Simulation summary

formula; space group; theory; mean distance from O to its nearest neighbour [Å]; mean distance from S to its nearest neighbour [Å]
Ba6Ni2S7O; C2; GGA-PBEsol; 1.806; 2.406
Li4SO3H4; Pm, #6; HSE06; 0.968; 1.342